Calculated properties

We ran r²SCAN on LaSc₅ [R32, no. 155] and found that its magnetic polarization J is 0.092 T and its spin polarization of the density of states at the Fermi level is -12 %.
When Cs2MnPo2S6 [P63/mcm] is calculated with r2SCAN+rVV10, the magnetic polarization J is 0.18 T.
When La₅YIn₃ [P6₃/mcm, no. 193] is calculated with r²SCAN, the magnetic polarization J is 0.087 T and the spin polarization of the density of states at the Fermi level is 44 %.
We ran r²SCAN on Fe2Pt9Cu [P4/mmm] and found that its magnetic polarization J is 0.62 T and its spin polarization of the density of states at the Fermi level is -1 %.